Calculated properties

With r²SCAN+rVV10, we obtain for an inhibitor layer of tris(dimethylamino)(methyl)silane (bound by SiMe(NMe2)3 + H* → SiC5H15N2* + C2H7N) on a-SiO₂ with a surface OH coverage of 4.1 per nm² (simulation cell cross-section 1.45 nm²) (remark: this method missed its lab check on layers' densities and losses; one patch of a glass that a learned potential made; the slab has a lower form) a saturation coverage (until sites run out or further molecules gain over 0.7 eV less than the first) of 1.4 molecules per nm². Calculations on an inhibitor layer of octylphosphonic acid (bound by OctPO3H2 → OctPO3H2*) on a-Al₂O₃ with a surface OH coverage of 7.2 per nm² (simulation cell cross-section 1.11 nm²) with HSE06-D3(BJ)//r²SCAN+rVV10 (remark: r2SCAN+rVV10 missed its lab check on layers' densities and losses; one patch of a glass that a learned potential made; some protons have moved; the slab has a lower form) yield a saturation coverage (until sites run out or further molecules gain over 0.8 eV less than the first) of 3.6 molecules per nm². With rev-vdW-DF2//r²SCAN+rVV10, we obtain for an inhibitor layer of octylphosphonic acid (bound by OctPO3H2 + NH2* → PC8H18O3* + NH3) on amorphous Si₃N₄ surface with 4.3 NH₂ nm⁻² and 4.3 NH nm⁻² (simulation cell cross-section 1.16 nm²) (remark: r2SCAN+rVV10 missed its lab check on layers' densities and losses; one patch of a glass that a learned potential made; the slab has a lower form) a saturation coverage (until sites run out or further molecules gain over 1.0 eV less than the first) of 4.3 molecules per nm². Calculations on an inhibitor layer of trimethoxy(phenyl)silane (bound by SiPh(OMe)3 → SiC9H13O3* + ½ H2) on bare tungsten(110) (simulation cell cross-section 1.48 nm²) with RPBE//r²SCAN+rVV10 (remark: r2SCAN+rVV10 missed its lab check on layers' densities and losses; a molecule has in effect broken) yield a saturation coverage (until sites run out or further molecules gain over 2.0 eV less than the first) of 1.3 molecules per nm². Calculations on an inhibitor layer of pyridine (bound by pyridine → pyridine*) on a-HfO₂ with a surface OH coverage of 6.7 per nm² (simulation cell cross-section 1.19 nm²) with r²SCAN+rVV10 (remark: this method missed its lab check on layers' densities and losses; one more molecule would fit; one patch of a glass that a learned potential made; this layer may not form) yield a saturation coverage (until sites run out or further molecules gain over 0.5 eV less than the first) of 1.7 molecules per nm². With rev-vdW-DF2//r²SCAN+rVV10, we obtain for an inhibitor layer of aniline (bound by aniline → C6H6N* + ½ H2) on bare Cu(111) (1.48 nm² cell) (remark: r2SCAN+rVV10 missed its lab check on layers' densities and losses; the full layer is unfavourable at 200 °C and 100 Pa) a saturation coverage (until sites run out or further molecules gain over 0.5 eV less than the first) of 5.4 molecules per nm². With r²SCAN+rVV10, we obtain for an inhibitor layer of butanal (bound by butanal → C4H7O* + ½ H2) on clean TiN (100) facet (simulation cell cross-section 1.78 nm²) (remark: this method missed its lab check on layers' densities and losses) a saturation coverage (until sites run out or further molecules gain over 0.7 eV less than the first) of 5.6 molecules per nm².